Computed values

Q: What does r2SCAN meta-GGA give for the (100) surface plane of GeSi₂C₂Sn (space group I-4m2, tetragonal) (slab thickness = 5.3 Å) (remark: doubtful: it includes the strain energy of another functional's geometry)?
A: The surface formation energy is 1.55 J/m².

Q: What does DFT (PBEsol) give for the (100) surface plane of Ga₂Zr₃ (space group P4/mbm, tetragonal) (slab thickness = 7.3 Å)?
A: The surface formation energy is 2.20 J/m².

Q: What does r2SCAN meta-GGA give for the (100) surface plane of SnSiO₄ (space group P-42₁m, tetragonal) (slab thickness = 6.8 Å)?
A: The surface formation energy is 1.12 J/m².

Task: estimate the DFT (PBEsol) result for the (010) surface plane of NiCoSi₂ (space group Pmc2₁, orthorhombic) (slab thickness = 11.5 Å).
Answer: surface formation energy 3.31 J/m²

Q: What does MEAM (force field) give for the (11-20) surface of Co2Cu (space group P-3m1) (4.9 Å film)?
A: The surface formation energy is 1.85 J/m².

Q: What does vdW-DF-C09 give for the (001) surface plane of B31 nickel monosilicide (slab thickness = 11.2 Å) (remark: doubtful: it includes the strain energy of another functional's geometry)?
A: The surface formation energy is 2.41 J/m².

Task: estimate the DFT-LDA result for the (001) surface plane of FeB-type titanium monosilicide (space group Pnma, orthorhombic) (slab thickness = 9.9 Å).
Answer: surface formation energy 2.85 J/m²

Q: What does WC give for the (100) surface plane of Ni₂Fe₅ (space group C2/m, monoclinic) (slab thickness = 12.2 Å) (remark: doubtful: it includes the strain energy of another functional's geometry)?
A: The surface formation energy is 2.66 J/m².

Task: estimate the PET-OMat-S (machine-learned potential) result for the (0001) surface of β-Ge3N4 (space group P63/m) (6.2 Å film).
Answer: surface formation energy 1.88 J/m²

Task: estimate the MACE-MPA-0+D3(BJ) (machine-learned potential) result for the (100) surface plane of lithium tantalate (space group Cmcm, orthorhombic) (slab thickness = 13.2 Å).
Answer: surface formation energy 0.38 J/m²

Q: What does DFT (PBEsol) give for the (110) surface plane of Al₄CuW (space group Cmme, orthorhombic) (slab thickness = 6.7 Å)?
A: The surface formation energy is 1.59 J/m².

Task: estimate the vdW-DF-cx result for the (100) surface of Li3In (space group I4/mmm) (8.4 Å film) (remark: doubtful: it includes the strain energy of another functional's geometry).
Answer: surface formation energy 0.71 J/m²

Q: What does PBEsol+D3(BJ) give for the (11-20) surface plane of ZnMgTe₂ (space group P3m1, trigonal) (slab thickness = 11.0 Å) (remark: doubtful: it includes the strain energy of another functional's geometry)?
A: The surface formation energy is 0.51 J/m².

Task: estimate the RPBE result for the (010) surface of β-PtI2 (space group P21/c) (8.5 Å film) (remark: doubtful: it includes the strain energy of another functional's geometry).
Answer: surface formation energy 0.25 J/m²

Task: estimate the DFT (PBEsol) result for the (11-20) surface of wurtzite AlN (space group P63mc) (7.8 Å film) (remark: doubtful: it includes the strain energy of another functional's geometry).
Answer: surface formation energy 2.38 J/m²

Task: estimate the DFT-LDA result for the (001) surface of rock-salt KCl (space group Fm-3m) (15.6 Å film).
Answer: surface formation energy 0.19 J/m²
In the lab, it shows a surface energy of 0.11 J/m² (single crystal, (001) face, 298 K, in air, cleavage).

Task: estimate the MACE-MPA-0 (machine-learned potential) result for the (100) surface plane of Pb₂SSe (space group Pmn2₁, orthorhombic) (slab thickness = 6.4 Å).
Answer: surface formation energy 0.38 J/m²

Task: estimate the MACE-MPA-0 (machine-learned potential) result for the (100) surface plane of NbVO₄ (space group P-42₁m, tetragonal) (slab thickness = 7.1 Å).
Answer: surface formation energy 0.94 J/m²

Task: estimate the DFT (PBEsol) result for the (010) surface of FeSb2 (space group Pnnm) (16.1 Å film) (remark: doubtful).
Answer: surface formation energy 1.28 J/m²

Q: What does MACE-MPA-0 (machine-learned potential) give for the (110) surface plane of Al₂CuCo (space group Cmme, orthorhombic) (slab thickness = 6.4 Å)?
A: The surface formation energy is 1.43 J/m².

Q: What does SevenNet-0 (machine-learned potential) give for the (11-20) surface of InAlPAs (space group R3m) (6.1 Å film)?
A: The surface formation energy is 0.58 J/m².

Task: estimate the r2SCAN+SOC result for the (100) surface plane of silver sulphide (space group P4₃2₁2, tetragonal) (slab thickness = 4.5 Å) (remark: doubtful: it includes the strain energy of another functional's geometry).
Answer: surface formation energy 0.43 J/m²

Q: What does DFT (PBEsol) give for the (11-20) surface plane of rhombohedral germanium selenide (slab thickness = 15.7 Å)?
A: The surface formation energy is 0.36 J/m².

Q: What does PBE+D3 give for the (001) surface plane of KO₄Cl (space group Pnma, orthorhombic) (slab thickness = 3.7 Å) (remark: doubtful: it includes the strain energy of another functional's geometry)?
A: The surface formation energy is 0.23 J/m².